compound  system  functional  refractive index at 410 nm  birefringence at 410 nm
trigonal dilithium hexafluorozirconate  gap: HSE06, wavelength: 410, thickness: 500  r2SCAN with independent particles and HSE06's gap, at 410 nm  1.52  0.008